First-principles data

Formula & Space group & Functional & Total magnetic moment per atom [μB/atom] \\
\hline
Ti2WB6 & C2/m & r²SCAN & 0.0 \\
CaMgBe$_4$As$_4$ & P-3m1 & r2SCAN+rVV10 & 0.0 \\
BaMo$_2$As$_2$ & I4/mmm & r²SCAN & 0.0 \\
W$_7$Mo$_2$Ge & P4/nmm & r²SCAN & 0.0 \\
ThSi & Cmcm & PBE & 0.0 \\
VCoNi2 & Cmcm & r²SCAN & 0.0 \\
Y$_3$PdAg$_2$In$_3$ & P-62m & BEEF-vdW & 0.0 \\
Ca$_3$Pb$_2$Bi$_2$O$_{12}$ & P1 & r2SCAN+rVV10 & 0.0 \\
KPt & Cmcm & PBE & 0.0 \\
TeOBr$_2$ & P2$_1$/m & r2SCAN+rVV10 & 0.0 \\
CsSc$_4$Ru$_2$Te & Cmcm & PBE & 0.0 \\
NbSiP & P4/nmm & r²SCAN & 0.0 \\